{"formula": "RhBiSe", "sg": "P213", "xc": "mTASK", "calculated bandgap energy [eV]": 0.60}
{"formula": "Ge3S5Se", "sg": "R3", "xc": "sX-LDA", "calculated bandgap energy [eV]": 0.84}
{"formula": "Al4NSb3", "sg": "Amm2", "case": "under 4 GPa", "xc": "DFT-LDA", "calculated bandgap energy [eV]": 0.00}
{"formula": "CsCuBr2", "sg": "P4/nmm", "xc": "HSE06 hybrid DFT", "calculated bandgap energy [eV]": 2.76}
{"formula": "SrCaSn2O6", "sg": "P4/mmm", "xc": "evGW0@r²SCAN", "calculated bandgap energy [eV]": 3.86}
{"formula": "SrZrTi2O7", "sg": "C2", "case": "fixed CaZrTi2O7 cell", "xc": "optB86b-vdW", "calculated bandgap energy [eV]": 3.75}
{"formula": "Y2O2Te", "sg": "I4/mmm", "case": "+2% biaxial strain in the (110) plane", "xc": "DD-PBE0", "calculated bandgap energy [eV]": 1.83}
{"formula": "HfZr2Ni4As4", "sg": "Pm", "case": "on the lattice of HfZr2Pd4As4", "xc": "HSE06 hybrid DFT", "calculated bandgap energy [eV]": 0.00}
{"formula": "ZrAg6Al", "sg": "P4/mmm", "xc": "DFT-LDA", "calculated bandgap energy [eV]": 0.00}
{"formula": "cubic perovskite potassium manganese chloride", "xc": "HISS", "calculated bandgap energy [eV]": 6.32}
{"formula": "Cd3Hg3S2Te4", "sg": "P3m1", "xc": "r2SCAN meta-GGA", "calculated bandgap energy [eV]": 0.00}
{"formula": "C14H4Br6N4", "sg": "P-1", "xc": "HSE06+D3(BJ)", "calculated bandgap energy [eV]": 3.00}
{"formula": "Hf4TaSe8Te2", "sg": "P3m1", "xc": "SCAN", "calculated bandgap energy [eV]": 0.00}
{"formula": "Be2STe", "sg": "Pmc21", "xc": "r²SCAN50", "calculated bandgap energy [eV]": 5.25}
{"formula": "NbMo", "sg": "C2/m", "xc": "HSEsol", "calculated bandgap energy [eV]": 0.00}
{"formula": "Li2MgCuF6", "sg": "P4/mmm", "xc": "r²SCAN+D4", "calculated bandgap energy [eV]": 0.00}
{"formula": "Y2ScBN4", "sg": "Pmmm", "xc": "EV93", "calculated bandgap energy [eV]": 0.00}
{"formula": "Ga5Al3Sb6As2", "sg": "Cm", "xc": "DFT (PBEsol)", "calculated bandgap energy [eV]": 0.44}
{"formula": "Al3GaGe4Se4", "sg": "R-3m", "xc": "HSE06+D3", "calculated bandgap energy [eV]": 1.27}
{"formula": "Rb2TeBr2Cl2I2", "sg": "C2/m", "case": "-4.5% strain applied along the [010] axis", "xc": "DFT (PBEsol)", "calculated bandgap energy [eV]": 1.60}
{"formula": "TaNb3Au8", "sg": "Immm", "xc": "HSE06 hybrid DFT", "calculated bandgap energy [eV]": 0.00}
{"formula": "cubic SrNbO3", "xc": "rSCAN", "calculated bandgap energy [eV]": 0.00}
{"formula": "C10H34N4Li2O22P4", "sg": "P-1", "xc": "HSE06+D3", "calculated bandgap energy [eV]": 5.68}
{"formula": "ScWO4", "sg": "Cmmm", "xc": "HSE06 hybrid DFT", "calculated bandgap energy [eV]": 0.00}